First-principles data

Compound, Symmetry, System, Functional, Direction-averaged lattice contribution to the thermal conductivity at 300 K [W/(m K)], in-plane (⊥ c) lattice thermal conductivity at 300 K [W/(m K)], κ_ph ∥ c at 300 K [W/(m K)], Average κ_L at 300 K (isotopically pure) [W/(m K)]
chalcopyrite GaCuSe2, -, at 2 gigapascals, PET-OMAD-S (machine-learned potential), 7.908, 7.861, 8.002, 7.994
MgZn2O3, P63mc, -, PET-MAD-S 1.6 (machine-learned potential), 35.17, 38.41, 28.70, 38.51